Calculated properties

| Compound | System | Functional | Remark | Result |
|---|---|---|---|---|
| reaction MoH2(EtCp)2* → MoH(EtCp)2* + H* on Mo(110) | - | RPBE//rev-vdW-DF2 | it probably has a faster way to split | activation barrier from the adsorbed reactant 0.21 eV; energy of the transition state relative to the gas-phase reactant -1.96 eV |
| gas-phase dissociative ionization e⁻ + ZnMe(SH) → Zn(SH)⁺ + CH3 + 2 e⁻ | - | ωB97M-V//ωB97X-D3(BJ) | not checked against measurements | thermochemical threshold energy at 0 K 11.27 eV |
| wurtzite Al0.75Sc0.25N with Hf on 6.25% of the cation sites and compensating vacancies on 2.08% of the cation sites | (0001) film at -1% biaxial strain, one quasi-random Al32Sc12Hf3N48 cell | DFT-r2SCAN | the same calculation in r2SCAN+rVV10 missed its lab check | optical permittivity perpendicular to c 4.95; optical permittivity along c 5.23 |
| gaseous Ni(NMe2) | name: (dimethylamido)nickel | r2SCAN-D4//ωB97X-D3(BJ) | not checked against measurements; a ground state's spin is unsure | adiabatic electron affinity 0.85 eV; anion vertical detachment energy 0.97 eV |
| non-crystalline TiO₂ with 4.1 surface OH groups per square nanometer | reaction O-H* + RuO4 → O-RuO3(OH)*, 1.46 nm² cell, gas at 10 Pa | transition-state theory on optB88-vdW//r2SCAN+rVV10 | r2SCAN+rVV10 missed its lab check on sticking probabilities; one patch of a glass that a learned potential made | Arrhenius activation energy of the reaction from the adsorbed state (250 °C) 1.10 eV; log10 of the rate constant of the reaction from the adsorbed state in s⁻¹ (250 °C) 0.8; log10 of the reverse rate constant in s⁻¹ (250 °C) 9.4; log10 of the forward rate per site in s⁻¹, ignoring the reverse reaction (250 °C) -6.4 |
| Si(110), with one H on each top Si atom | etch step (*Si)(*SiH)2SiH + CF2(g) → (*SiH)2SiH-CF2-*Si (CF2 inserting into the Si-Si back bond), 1.25 nm² cell | transition-state theory on HSE06-D3(BJ)//r2SCAN+rVV10 | r2SCAN+rVV10 missed its lab check on barriers | log10 of the rate of crossing the barrier in s⁻¹ (from the gas at 1 Torr, per free site, 25 °C) -23.5; log10 of the rate of crossing the barrier in s⁻¹ (from the gas at 1 Torr, per free site, 250 °C) -12.9; log10 of the rate of crossing the barrier in s⁻¹ (from the gas at 1 Torr, per free site, 600 °C) -7.2; log10 of the rate constant of crossing the barrier in s⁻¹ (from the adsorbed state, 25 °C) -15.5 |
| a 3-layer stack of MoSi2N4 in AbBcBbA BcCaCcB CbBaBbC stacking | sites lettered from the bottom, anions in capitals | r2SCAN+rVV10 | - | spacing between the facing atomic planes of layers 1 and 2 (from the bottom) 2.994 Å; spacing between the facing atomic planes of layers 2 and 3 (from the bottom) 2.897 Å |
| bare Ru(0001) surface | reaction Ru(EtCp)(NC4H4) → C11H12NRu* + H* (by C-H scission; Ru(EtCp)(NC4H4) = (ethylcyclopentadienyl)(pyrrolyl)ruthenium) at a full inhibitor layer of acetic acid (bound by AcOH → C2H3O2* + ½ H2; 7.6 per nm²), less one molecule per cell,, 1.57 nm² cell | optB88-vdW//r2SCAN+rVV10 | not checked against measurements; the top may be a constrained point on the way into the layer | transition-state energy (relative to the separated reactants) 1.18 eV; activation barrier (from the adsorbed state) 1.97 eV; shift of the transition-state energy by the inhibitor (inhibited less uninhibited surface, each at its best site) 4.11 eV |